Calculated properties

Calculations on Co$_{2}$C (dicobalt carbide) (space group Pnnm) (biaxial ε$_{∥}$ = -0.75%, (001) plane) with PBEsol yield a density of states within about 0.2 eV of the Fermi level of 0.907 states/eV per atom, an energy relative to the unstrained cell of 1.404 meV/atom and a mean in-plane stress, positive in tension of -3.505 GPa. Calculations on Mg$_{2}$LuAg (space group F$\bar{4}$3m) with HSEsol yield a density of states within about 0.2 eV of the Fermi level of 0.464 states/eV per atom and a mean Fermi velocity of 6.109 10⁵ m/s. Calculations on BaMgPd$_{2}$Zn$_{2}$ (space group P$\bar{3}$m1) (biaxial ε$_{∥}$ = +0.5%, (11$\bar{2}$0) plane) with HSE06 yield a density of states within about 0.2 eV of the Fermi level of 0.338 states/eV per atom, an energy relative to the unstrained cell of 0.227 meV/atom and a mean in-plane stress, positive in tension of 0.373 GPa. With HSE06, we obtain for Fe$_{2}$CrCSn (space group P4/mmm) (uniaxial strain ∥ [001]: +1.5%) a density of states within about 0.2 eV of the Fermi level of 0.326 states/eV per atom, a spin polarisation near the Fermi level of 7.44 % and a largest spin moment on one atom of 3.290 μB. With r²SCAN+rVV10, we obtain for CuSn (space group P2$_{1}$/m) a density of states within about 0.2 eV of the Fermi level of 0.316 states/eV per atom and a mean Fermi velocity of 11.06 10⁵ m/s. Calculations on Mo$_{2}$Co$_{2}$PtNi (space group P4/mmm) (lattice fixed to that of Fe$_{2}$Co$_{2}$PtNi) with LDA yield a density of states within about 0.2 eV of the Fermi level of 1.037 states/eV per atom. With HSE06, we obtain for NbRhCu$_{4}$ (space group F$\bar{4}$3m) a density of states within about 0.2 eV of the Fermi level of 0.145 states/eV per atom. Calculations on TaO (space group P4/nmm) with optPBE-vdW yield a density of states within about 0.2 eV of the Fermi level of 0.649 states/eV per atom and a mean Fermi velocity of 3.980 10⁵ m/s.